Calculated properties

rhombohedral S (space group R-3) by rev-vdW-DF2 -> onset of strong absorption (10 per μm) 2.640 eV, reflectance at 589 nm 27.89 %, refractive index at 589 nm 3.237, extinction coefficient at 589 nm 0.061, refractive index at 193 nm 1.756, extinction coefficient at 193 nm 0.560 [measured: S (amorphous): refractive index = 1.998 (at 589 nm, 298 K)]
MoPb3O6 (space group #12), (001) plane strained biaxially by -3% by GGA-PBEsol -> onset of strong absorption (10 per μm) 2.003 eV, reflectance at 589 nm 35.58 %, refractive index at 589 nm 3.847, extinction coefficient at 589 nm 0.628, refractive index at 193 nm 2.056, extinction coefficient at 193 nm 1.406
zinc oxide (space group #156), uniaxially strained by +2.4% along [11-20] by DD-RSH-CAM -> onset of strong absorption (10 per μm) 3.413 eV, reflectance at 589 nm 9.779 %, refractive index at 589 nm 1.910, extinction coefficient at 589 nm 0.000, refractive index at 193 nm 1.848, extinction coefficient at 193 nm 0.331 [measured: unstrained ZnO (hexagonal, P63mc): refractive index = 2.02 (anisotropic)]
Lu2TaNbO8 (space group P2), on the lattice of Gd2TaNbO8 by HSE06 hybrid DFT -> onset of strong absorption (10 per μm) 5.655 eV, reflectance at 589 nm 13.87 %, refractive index at 589 nm 2.187, extinction coefficient at 589 nm 0.000, refractive index at 193 nm 2.980, extinction coefficient at 193 nm 0.898
Cu2ZnGeS4 (space group Ama2), -3% biaxial strain in the (001) plane, other dimensions held by GGA-PBEsol -> onset of strong absorption (10 per μm) 1.510 eV, reflectance at 589 nm 29.44 %, refractive index at 589 nm 3.204, extinction coefficient at 589 nm 0.700, refractive index at 193 nm 2.451, extinction coefficient at 193 nm 2.091 [measured: unstrained Cu2ZnGeS4 (phase not stated): refractive index = 2.65 (at 886 nm, at photon energy 1.4 eV)]
Ge2SiN4 (space group I-42d), +2% uniaxial strain along [001] by evGW0@PBEsol -> onset of strong absorption (10 per μm) 5.926 eV, reflectance at 589 nm 12.96 %, refractive index at 589 nm 2.125, extinction coefficient at 589 nm 0.000, refractive index at 193 nm 2.604, extinction coefficient at 193 nm 0.234
NiCaF6 (space group #148), (11-20) plane strained biaxially by +1.2% by GGA-PBEsol -> onset of strong absorption (10 per μm) 2.587 eV, reflectance at 589 nm 10.53 %, refractive index at 589 nm 1.950, extinction coefficient at 589 nm 0.125, refractive index at 193 nm 0.699, extinction coefficient at 193 nm 0.015
cation-ordered rocksalt lithium orthoniobate by MGGAC -> onset of strong absorption (10 per μm) 5.183 eV, reflectance at 589 nm 11.58 %, refractive index at 589 nm 2.032, extinction coefficient at 589 nm 0.000, refractive index at 193 nm 1.981, extinction coefficient at 193 nm 1.437
Tl2SnSeTe (space group P21/m) by MS2 (remark: doubtful) -> onset of strong absorption (10 per μm) 1.016 eV
lutetium sulfide (space group #62) by rev-vdW-DF2 -> onset of strong absorption (10 per μm) 2.185 eV, reflectance at 589 nm 29.84 %, refractive index at 589 nm 3.345, refractive index at 193 nm 2.274, extinction coefficient at 193 nm 2.356
AuVO3 (space group R-3) by EV93 -> onset of strong absorption (10 per μm) 1.509 eV, reflectance at 589 nm 36.20 %, refractive index at 589 nm 3.638, extinction coefficient at 589 nm 1.138, refractive index at 193 nm 1.936, extinction coefficient at 193 nm 1.163
MgBa2SeO6 (space group #225), +2.4% (001) biaxial strain, out-of-plane dimension fixed by r2SCAN meta-GGA -> onset of strong absorption (10 per μm) 5.928 eV, reflectance at 589 nm 13.45 %, refractive index at 589 nm 2.143, extinction coefficient at 589 nm 0.159, refractive index at 193 nm 2.357, extinction coefficient at 193 nm 0.432
Tl3TeO3F3 (space group #146) by HSE06 hybrid DFT -> onset of strong absorption (10 per μm) 4.386 eV, reflectance at 589 nm 9.270 %, refractive index at 589 nm 1.875, extinction coefficient at 589 nm 0.000, refractive index at 193 nm 2.071, extinction coefficient at 193 nm 0.735
cubic silver phosphate, (001) plane strained biaxially by +2.25% by revTPSS -> onset of strong absorption (10 per μm) 3.416 eV, reflectance at 589 nm 14.36 %, refractive index at 589 nm 2.201, extinction coefficient at 589 nm 0.185, refractive index at 193 nm 1.682, extinction coefficient at 193 nm 0.996 [measured: unstrained Ag3PO4 (cubic H2_1, P-43n): refractive index = 1.975 (at 589 nm)]
BaPb2Te3 (space group P-3m1) by DFT-LDA -> onset of strong absorption (10 per μm) 1.763 eV, reflectance at 589 nm 53.53 %, refractive index at 589 nm 5.878, extinction coefficient at 589 nm 1.812, refractive index at 193 nm 1.388, extinction coefficient at 193 nm 1.265
Zn2PbCs2S4 (space group #12), (001) plane strained biaxially by +0.8% by GGA-PBEsol -> onset of strong absorption (10 per μm) 2.922 eV, reflectance at 589 nm 23.62 %, refractive index at 589 nm 2.891, extinction coefficient at 589 nm 0.030, refractive index at 193 nm 2.000, extinction coefficient at 193 nm 1.505